Calculated properties

Formula & Symmetry & Functional & Remark & Energy of mixing from SrGeH6 and SrSiH6 in the R-3m structure [meV/atom] \\
\hline
rhombohedral Sr$_2$SiGeH$_{12}$ & R$\bar{3}$m & SCAN & doubtful: the cell and its end members may not have kept one structure & 0.989 \\